At the DD-PBE0 on HSE06 geometries level, interstitial Au in wurtzite GaN (space group P63mc) (charge 0, spin 1/2, about C1 symmetry, nucleus: Ga with 4 N at 1.93 to 1.96 Å, 3.46 Å from the atom with the most spin) (remark: the isotropic part lacks core polarization) shows an A_iso(⁶⁹Ga) of 97.4 MHz and a b(⁶⁹Ga) (axial hf term, A∥ = a + 2b) of 4.41 MHz.